Task: estimate the HSE result for LiTaO3 [Pnma] (at 3 GPa).
Answer: calculated min. direct gap 4.350 eV
Experimentally, LiTaO3 (R3c) at ambient pressure has a smallest direct gap of 4.9 eV (298 K).

Task: estimate the HSEsol result for KNaSr2Cl6 [R3].
Answer: calculated min. direct gap 6.525 eV

Q: What does HSE06+D3 give for ZrTiS4 [P2/m] (+1.5% biaxial strain in the (100) plane)?
A: The calculated min. direct gap is 1.453 eV, the total energy per atom referenced to zero strain is 4.386 meV per atom and the average in-plane stress (tensile positive) is 2.424 GPa.

Q: What does HSE12s give for C12H12As2S2 [P-1] (at 3 GPa)?
A: The calculated min. direct gap is 2.328 eV and the hole effective mass (harmonic mean over directions) is 0.966 m0.

Task: estimate the r²SCAN result for Sc2InAl2N5 [P-1].
Answer: calculated min. direct gap 2.506 eV

Q: What does sX-LDA give for Na2GeN2 [C2/m]?
A: The calculated min. direct gap is 1.203 eV.

Task: estimate the MS1 result for RaSrSTe [R3m].
Answer: calculated min. direct gap 2.652 eV

Task: estimate the HSE result for CsKS [Pnma] (on the lattice of RbKS).
Answer: calculated min. direct gap 3.734 eV